Computed values

We ran GGA-PBEsol on SnPb3Se4 (Pm-3m) and found that its highest zone-center phonon frequency of the computed cell is 95.92 cm⁻¹. We ran GGA-PBEsol on HfTiO4 (I41/amd) and found that its highest zone-center phonon frequency of the computed cell is 915.6 cm⁻¹. We ran GGA-PBEsol on tetragonal SnRb<sub>2</sub>BrCl<sub>5</sub> (I4mm) and found that its highest zone-center phonon frequency of the computed cell is 295.5 cm⁻¹ and its alloy formation enthalpy from the Fm-3m parent compounds Rb<sub>2</sub>SnBr<sub>6</sub> and Rb<sub>2</sub>SnCl<sub>6</sub> is 2.747 meV/atom. When ZrSnO4 (I41/a) is calculated with r²SCAN, the highest zone-center phonon frequency of the computed cell is 725.0 cm⁻¹. When tetragonal SnZrHf<sub>2</sub>O<sub>8</sub> (I-42m) is calculated with SevenNet-l3i5 (machine-learned potential), the highest zone-center phonon frequency of the computed cell is 691.9 cm⁻¹. We ran PBE+D3(BJ) on tetragonal KCs<sub>2</sub>TeH (P4/mmm) and found that its highest zone-center phonon frequency of the computed cell is 807.8 cm⁻¹. We ran MACE-MPA-0 (machine-learned potential) on orthorhombic scandium niobate (ScNbO<sub>4</sub>) (Cmc2<sub>1</sub>) and found that its highest zone-center phonon frequency of the computed cell is 928.5 cm⁻¹. When tetragonal InAlCdTe<sub>4</sub> (I-4) is calculated with GGA-PBE, the highest zone-center phonon frequency of the computed cell is 306.8 cm⁻¹, the alloy formation enthalpy from the I-4 parent compounds CdIn<sub>2</sub>Te<sub>4</sub> and CdAl<sub>2</sub>Te<sub>4</sub> is -1.796 meV/atom, the harmonic mean of the directional hole effective masses is 0.270 m0, the Voigt–Reuss–Hill shear modulus is 14.11 GPa, the E<sub>Hill</sub> is 35.10 GPa and the C11 is 34.44 GPa. When CdHg2Zn3Se3Te3 (P31m) is calculated with GGA-PBEsol, the highest zone-center phonon frequency of the computed cell is 192.4 cm⁻¹ and the alloy formation enthalpy from the P3m1 parent compounds HgZnSeTe and CdZnSeTe is 0.245 meV/atom. We ran PW91 on YAl2InN4 (Cmmm) and found that its highest zone-center phonon frequency of the computed cell is 688.2 cm⁻¹. We ran PET-MAD-S 1.6 (machine-learned potential) on tetragonal In<sub>2</sub>SbP (P-4m2) and found that its highest zone-center phonon frequency of the computed cell is 285.1 cm⁻¹ and its alloy formation enthalpy from the F-43m parent compounds InP and InSb is 53.77 meV/atom. When α-PbO2-type germanium dioxide (Pbcn) is calculated with GGA-PBEsol, the highest zone-center phonon frequency of the computed cell is 784.1 cm⁻¹. We ran SevenNet-0 (machine-learned potential) on orthorhombic LiO<sub>4</sub>Cl (Cmcm) and found that its highest zone-center phonon frequency of the computed cell is 1069 cm⁻¹. When monoclinic W<sub>2</sub>SnHfO<sub>10</sub> (Pm) is calculated with PET-MAD-S 1.6 (machine-learned potential), the highest zone-center phonon frequency of the computed cell is 950.9 cm⁻¹ and the alloy formation enthalpy from the Pm parent compounds SnWO<sub>5</sub> and HfWO<sub>5</sub> is 13.25 meV/atom. We ran GGA-PBE on NaLiO8Cl2 (Amm2) and found that its highest zone-center phonon frequency of the computed cell is 1063 cm⁻¹. We ran GGA-PBE on a sheet of Ti<sub>2</sub>ZrSe<sub>6</sub> and found that its highest zone-center phonon frequency of the computed cell is 279.6 cm⁻¹.